{"formula": "(100)-oriented orthorhombic BiSbSe3 surface", "sg": "Pnma, No. 62", "case": "17.4 Å thick film", "xc": "HSE06@PBE", "calculated smallest direct gap [eV]": 1.588}
{"formula": "rhombohedral ordered Cd0.5Hg0.5S", "sg": "R3m, No. 160", "xc": "DFT-PBE", "atomic volume [Å³ per atom]": 26.5}